Simulation summary

Crystal, Space group, Case, Theory, Remark, Result
pristine Ge(100) in the p(2×2) asymmetric-dimer structure, -, "band of the torsion of CH3 bonded to N (4 modes per cell) at the reacting site after the step Hf(NEtMe)4 → Hf(NEtMe)3* + NEtMe*, lateral cell size 1.3 nm²", rev-vdW-DF2, not checked against measurements; the product may have lower forms, IR intensity per cell with the field normal to the surface 1.7 km/mol
the gas-phase protolysis In(CH3O)2F + CH3OH → In(CH3O)3 + HF, -, -, PW6B95-D3(BJ)//ωB97X-D3(BJ), -, ΔH_rxn at 298 K 38.6 kJ mol⁻¹
amorphous In-Ga-Zn-O (In:Ga:Zn = 1:1:4), -, "O atom (bonded to 1 In and 3 Zn; 2.86 Å from the defect) at an O vacancy holding one H (charge +1; as H on metal; the missing O was bonded to 1 In and 3 Zn; nearest metals Zn at 1.8 Å, Zn at 1.8 Å, Zn at 2.0 Å, In at 2.4 Å and Ga at 3.6 Å)", r²SCAN, "not checked against measurements; a learned potential made the glass; without the cell's charged background, about 0.2 eV higher per unit of positive charge; with the core hole its sign may differ", O 1s XPS binding energy shift (initial-state approximation) referenced to the mean of all O sites in the defect-free film 0.29 eV; initial-state O 1s core-level shift (CLS) from the same atom's binding energy in the pristine structure 0.13 eV
KTaO3, Pm-3m, "cubic perovskite structure, in tension along [100], other stresses relaxed", r²SCAN, past the first instability in r2SCAN, lateral strain ε_lat parallel to [010] at 1% axial extension -0.1 %; lateral strain ε_lat parallel to [010] at 2.5% axial extension -0.4 %; lateral strain ε_lat parallel to [010] at 5% axial extension -0.7 %; lateral strain ε_lat parallel to [010] at 7.5% axial extension -1.0 %; lateral strain ε_lat parallel to [010] at 10% axial extension -1.3 %; lateral strain ε_lat parallel to [010] at 12.5% axial extension -1.5 %